Computed values

compound & space group & case & theory & result & experiment \\
\hline
monoclinic Mg2Sb4Sr3 & C2/m & - & DFT (r2SCAN) & density 4.571 g/cm³; mean distance to the nearest neighbour 3.036 Å; lattice constant a 17.36 Å; lattice constant b 4.725 Å; lattice constant c 7.649 Å; β of the conventional cell 112.4 ° & - \\
CuSn4 & P3121 & - & DFT (r2SCAN) & density 7.313 g/cm³; mean distance to the nearest neighbour 2.782 Å; lattice constant a 6.829 Å; lattice constant c 9.082 Å; mean distance from the Cu site to its 8 nearest neighbours 2.819 Å & - \\
tetragonal AuGaS2 & I-42d & - & DFT (PBEsol) & density 6.625 g/cm³; lattice constant a 5.580 Å; mean distance from the Au site to its 4 nearest neighbours 2.467 Å & - \\
tetragonal CS2 (carbon disulphide) & P4_2/mnm & - & r2SCAN+D3(BJ) & density 1.562 g/cm³; mean distance to the nearest neighbour 1.551 Å; lattice constant a 5.284 Å; lattice constant c 5.796 Å; mean distance from the S site to its first shell of neighbours 1.551 Å & CS2 (phase not stated): density = 1.5539 g/cm³ (157.5 K) \\
hexagonal Ga2S5Zn2 & P6_3/mmc & - & r2SCAN+rVV10 & density 4.121 g/cm³; mean distance to the nearest neighbour 2.322 Å; lattice constant a 3.647 Å; lattice constant c 30.12 Å; mean distance from the Zn site to its 7 nearest neighbours 2.577 Å & - \\
trigonal CMoNTa & P3m1 & P3m1-type order, 6% pairs of dissimilar atoms & DFT (r2SCAN) & density 11.73 g/cm³; mean distance to the nearest neighbour 2.201 Å; lattice constant a 2.939 Å; lattice constant c 22.92 Å & - \\
hexagonal Al2HfNi4Sc & P-6m2 & - & DFT (r2SCAN) & density 7.439 g/cm³; mean distance to the nearest neighbour 2.492 Å; lattice constant a 4.050 Å; lattice constant c 8.050 Å; mean distance from the Hf site to its 8 nearest neighbours 2.675 Å & - \\
CuHg2GaSe4 & Fmm2 & - & DFT (r2SCAN) & density 6.912 g/cm³; mean distance to the nearest neighbour 2.494 Å & - \\
cubic Al4PtRh3 & Im-3m & - & DFT (r2SCAN) & density 9.396 g/cm³; mean distance to the nearest neighbour 2.599 Å; lattice constant a 6.002 Å; mean distance from the Rh site to its 8 nearest neighbours 2.599 Å & - \\
cubic Fe6Ga2N & Fm-3m & - & DFT (r2SCAN) & density 7.788 g/cm³; mean distance to the nearest neighbour 2.105 Å; lattice constant a 7.469 Å; mean distance from the Fe site to its first shell of neighbours 1.951 Å & - \\
monoclinic GeF4 (germanium(IV) fluoride) & C2/c & - & r2SCAN+D3(BJ) & density 3.541 g/cm³; mean distance to the nearest neighbour 1.691 Å; β of the conventional cell 116.9 °; mean distance from the Ge site to its 4 nearest neighbours 1.691 Å & GeF4 (phase not stated): density = 3.148 g/cm³ (78 K) \\
trigonal Mn6O & P-31m & - & DFT (r2SCAN) & density 8.267 g/cm³; mean distance to the nearest neighbour 1.944 Å; lattice constant a 4.529 Å; lattice constant c 3.908 Å; mean distance from the Mn site to its first shell of neighbours 1.944 Å & - \\